Simulation summary

- Ge3H, sheet: DFT-HSE06 E_vac − E_VBM 4.73 eV
- Cs2HfCl6 [Fm-3m], (111) surface, 17.9 Å film: optB88-vdW E_vac − E_VBM 7.02 eV
- Ni2Si [Pnma], (100) surface, 9.8 Å film: PW91 (remark: doubtful: it includes the strain energy of another functional's geometry) E_surf 1.68 J/m²
- Sc₂AlN₃ [P2₁/m, no. 11]: DFT-PBEsol (remark: doubtful) CBM effective mass 0.29 m0
- MgCdZn2O4 [Pm]: DFT-PBEsol calculated width of the largest electronic gap close to E_F 0.772 eV, calculated energy gap between occupied and unoccupied states 0.772 eV
- Li4Cl3Br [Cmmm], Te substituting for Br, 1 in 4: DFT-PBE (remark: doubtful) net spin magnetisation per cell 0.333 μ_B, maximum site-projected spin moment 0.106 μ_B
- ZrN(101̄0) [P6₃/mmc, no. 194], 11.0-Å-thick slab: DFT-r2SCAN (remark: doubtful: it includes the strain energy of another functional's geometry) E_surf 1.68 J/m²
- Fe₂RuPb [Fm3̄m, no. 225]: DFT-PBEsol density of states N(E) averaged over approximately E_F ± 0.2 eV 1.146 states/eV per atom, mean magnitude of the group velocity on the Fermi surface 2.933 10⁵ m/s, spin polarisation near the Fermi level -51.49 %, maximum site-projected spin moment 2.366 μ_B
- Heusler Ni₂MnSn(110) [Fm3̄m, no. 225], 8.6-Å-thick slab: WC density of states N(E) averaged over approximately E_F ± 0.2 eV 0.644 states/eV per atom, spin polarisation near the Fermi level -30.65 %, maximum site-projected spin moment 4.113 μ_B
- TaPtAs₂Br₂ [Pm, no. 6], sheet, 1-layer slab: PBE+D3(BJ) ΔE_f -0.25 eV/atom
- Zn3S2Se [Imm2], Ga substituting for Zn (next to 2 S and 2 Se), 1 in 15: DFT-PBEsol energy of substitution 1.52 eV
- Ba₆SiGeI₄(010) [Fdd2, no. 43], 10.7-Å-thick slab: DFT-PBE E_surf 0.25 J/m²
- CsCrS₂(112̄0) [R3̄m, no. 166], 7.3-Å-thick slab: SCAN net magnetic moment μ 0.75 μ_B/atom
- HfZr3O8 [Pmm2], neutral Zr interstitial, 24-atom cell: DFT-r2SCAN largest displacement of a host atom 0.205 angstrom
- α-CsCl [Pm-3m], (110) surface, 14.1 Å film: SCAN E_vac − E_VBM 5.69 eV [experiment: CsCl (Pm-3m): ionisation energy = 7.71 eV (photoelectric threshold)]
- moganite (SiO2) [C2/c], (001) surface, 13.7 Å film: HSE06@PBE calculated band gap 3.94 eV [experiment: bulk SiO2 (amorphous, fused silica): band gap = 9.0 eV (298 K)]
- Si₂GeO₆ [C2, no. 5], neutral vacant germanium site (Va_Ge), 36-atom host supercell: DFT-PBE net spin magnetisation per cell 4 μ_B, maximum site-projected spin moment 0.538 μ_B
- ZnCd₂Hg₃S₃Te₃ [Cm, no. 8], neutral tellurium antisite on the mercury site (Te_Hg) (site 2 of 2), 36-atom supercell, elemental reference states: DFT-PBEsol formation energy 1.77 eV
- ordered In₀.₅Ga₀.₅N [Cm, no. 8], substitutional carbon on the nitrogen site (C_N) (site 6 of 6), 1/18 substitution: RPBE net spin magnetisation per cell 1 μ_B, maximum site-projected spin moment 0.400 μ_B
- Al5P3As2, (100) film, about 8 Å thick ({110} on the underlying cubic axes), with Sb for the outermost As: DFT-HSE06 CBM depth below vacuum 4.00 eV
- In4Sb3As [P-43m], neutral As-on-In antisite, 32-atom cell: DFT-r2SCAN maximum site-projected spin moment 0.000 μ_B
- fluorite-type Al₂Cu, neutral vacant aluminum site (Va_Al), 24-atom host supercell: DFT-PBEsol mean outward relaxation of the nearest neighbours around the defect 0.024 angstrom, largest displacement of a host atom 0.033 angstrom
- ordered Ge₀.₄Sn₀.₆ [C2/m, no. 12], neutral vacant tin site (Va_Sn) (next to 4 Sn), 30-atom host supercell: revPBE+D3(BJ) density of states N(E) averaged over approximately E_F ± 0.4 eV 0.251 states/eV per atom
- PdNiSi₂(100) [P2₁, no. 4], 4.5-Å-thick slab: MACE-MPA-0 (machine-learned potential) E_surf 0.88 J/m²
- GaCo, (110) film, ~12 Å thick: DFT-PBE WF 4.82 eV
- MnCo₂(0001) [P3̄m1, no. 164], 17.9-Å-thick slab: MEAM (force field) E_surf 1.79 J/m²
- ordered CuS₀.₅Te₀.₅ [P4mm, no. 99], sheet, 1-layer slab: PBE+D3(BJ) average nearest-neighbour interatomic distance 2.374 angstrom, vertical distance between the top and bottom atoms 3.391 angstrom, a 3.583 angstrom
- Sc2Ti2O7 [C2/m]: DFT-PBEsol calculated density 3.454 g cm⁻³, average nearest-neighbour interatomic distance 1.871 angstrom, a 6.344 angstrom, unit-cell edge length b 8.876 angstrom, cell length c 5.164 angstrom, conventional-cell β 100.2 °
- FeOCl [Pmmn, no. 59], sheet, 1-layer slab: rVV10 (remark: not the ground state) calculated band gap 0.00 eV [experiment: bulk FeOCl (Pmmn): band gap = 1.9 eV]
- Rh₃Co₇ [P3m1, no. 156], substitutional iron on the cobalt site (Fe_Co) (site 2 of 7), doped with 14.3% iron: DFT-PBEsol density of states N(E) averaged over approximately E_F ± 0.4 eV 1.287 states/eV per atom, spin polarisation near the Fermi level -21.24 %, net spin magnetisation per cell 13.13 μ_B, maximum site-projected spin moment 2.467 μ_B
- VCr₂AlO₆ [R3, no. 146], substitutional tin on the aluminum site (Sn_Al), 1/4 substitution: DFT-r2SCAN (remark: not the ground state) net spin magnetisation per cell 33 μ_B, maximum site-projected spin moment 2.478 μ_B
- InGaSTe [C2, no. 5]: HSE06@PBE calculated band gap 1.20 eV